First-principles data

Crystal & System & Theory & Remark & Result \\
\hline
bond-switching model of amorphous SiO$_{2}$ at normal density & one triplet O2 molecule, at one cell's bottleneck, in a ring of 10 Si and 10 O atoms, centred 2.62 Å from the nearest atom of the undisturbed glass, closest contact O to O 2.64 Å, at the transition state & r²SCAN+rVV10 & the glass is a bond-switching model; the search can miss sites where the gas takes an electron or reacts & net Bader charge on the molecule -0.03 e; ratio of the molecule's spin magnetic moment to its gas-phase value 0.99; intramolecular bond distance 1.225 Å; maximum atomic displacement of the glass 0.12 Å; E$_{strain}$ (glass) 0.08 eV \\
a-SiOC (9 at.% C, H-free, Si$_{42}$C$_{10}$O$_{64}$ supercell) & one N2 molecule, saddle point at the diffusion bottleneck in one simulation cell, ring of 10 Si + 1 C + 9 O, center 2.35 Å from the nearest unperturbed host atom, closest contact d(N–O) = 2.56 Å & r²SCAN+rVV10 & the glass is a bond-switching model; for the intact gas, which may also react with the glass & net Bader charge on the molecule 0.00 e; intramolecular bond distance 1.112 Å; maximum atomic displacement of the glass 0.19 Å; E$_{strain}$ (glass) 0.19 eV \\
amorphous sp²-BN & one N2 molecule, at one cell's bottleneck, in a ring of 8 B and 8 N atoms, centred 2.1 Å from the nearest atom of the undisturbed glass, closest contact N to B 1.97 Å, at the transition state & r²SCAN+rVV10 & the glass is a bond-switching model; for the intact gas, which may also react with the glass & net Bader charge on the molecule -0.15 e; intramolecular bond distance 1.121 Å; maximum atomic displacement of the glass 0.34 Å; E$_{strain}$ (glass) 0.60 eV \\
amorphous SiOCN with 11% H (modelled as Si40O40N18C10H14) & one HCl molecule, at one cell's bottleneck, in a ring of 10 Si, 3 C, 2 N and 5 O atoms, centred 2.26 Å from the nearest atom of the undisturbed glass, closest contact H to O 1.34 Å, at the transition state & r²SCAN+rVV10 & the glass is a bond-switching model; for the intact gas, which may also react with the glass & net Bader charge on the molecule -0.06 e; intramolecular bond distance 1.346 Å; maximum atomic displacement of the glass 0.31 Å; E$_{strain}$ (glass) 0.61 eV \\
fluorosilicate glass (SiOF) with 7% F (modelled as Si36F8O68) & one H2 molecule, at one cell's bottleneck, in a ring of 8 Si and 8 O atoms, centred 1.83 Å from the nearest atom of the undisturbed glass, closest contact H to F 2.09 Å, at the transition state & r²SCAN+rVV10 & the glass is a bond-switching model & net Bader charge on the molecule 0.02 e; intramolecular bond distance 0.738 Å; maximum atomic displacement of the glass 0.60 Å; E$_{strain}$ (glass) 0.23 eV \\
amorphous SiBCN (hydrogen content 8 at.%, cell composition Si$_{28}$B$_{24}$N$_{54}$C$_{8}$H$_{10}$) & one H2 molecule, energetically preferred site in one glass model, centered 2.31 Å from the nearest atom of the unperturbed network, closest approach H–H at 2.31 Å, guest at rest & r²SCAN+rVV10 & the glass is a bond-switching model; for the intact gas, which may also react with the glass & net Bader charge on the molecule 0.00 e; intramolecular bond distance 0.749 Å; maximum atomic displacement of the glass 0.03 Å; E$_{strain}$ (glass) 0.00 eV \\
hydrogenated a-C containing 36 atom % H (C$_{96}$H$_{54}$ supercell) & one H2 molecule, energetically preferred site in one glass model, centered 2.67 Å from the nearest atom of the unperturbed network, closest approach H–H at 2.69 Å, guest at rest & r²SCAN+rVV10 & the glass is a bond-switching model & net Bader charge on the molecule -0.01 e; intramolecular bond distance 0.749 Å; maximum atomic displacement of the glass 0.01 Å; E$_{strain}$ (glass) 0.00 eV \\
Al$_{3}$O$_{3}$N glass & one H2O molecule, solute at rest in its lowest-energy site in one amorphous cell, centred 1.6 Å from the nearest atom of the solute-free host, minimum solute–host separation r(H–O) = 1.52 Å & r²SCAN+rVV10 & a learned potential made the glass; bonds of the glass change; for the intact gas, which may also react with the glass & net Bader charge on the molecule -0.13 e; maximum bond length in the molecule 1.014 Å; maximum atomic displacement of the glass 0.98 Å; E$_{strain}$ (glass) 1.43 eV \\